Simulation summary

* gaseous BCl2(OPh), name: dichloro(phenoxy)borane: binary-encounter-Bethe (BEB) theory on Hartree-Fock orbitals with an ωB97M-V threshold (remark: not checked against measurements) σ_max (total electron-impact ionization) 20.3 Å², peak position of the electron-impact ionization cross section 77 eV
* the gas-phase dissociation SbO2(OH)⁻ → SbO(OH) + O⁻: ωB97M-V//ωB97X-D3(BJ) (remark: not checked against measurements) dissociation energy at 0 K 3.63 eV